Calculated properties

Formula & Case & Method & Remark & Dopant-induced shift of the lowest split conduction-band-edge level in the minority spin channel [eV] & Spectral weight w of the lowest-lying sublevel of the minority-spin conduction-band edge [%] & Minority-spin CB edge shift (doped − undoped), second-lowest split level [eV] & Spectral weight of the second-lowest-energy component of the split conduction band minimum in the minority-spin channel [%] \\
\hline
Sb-doped 2H-WSe$_{2}$ (P63/mmc, 6.25% of Se sites substituted, 2.0×10²¹ cm⁻³) & bulk layered crystal, periodic array of neutral dopants, at the undoped r2SCAN+rVV10 lattice, no spin-orbit coupling & HSE06 on r2SCAN+rVV10 geometries & not checked against measurements & 0.018 & 82 & 0.162 & 8 \\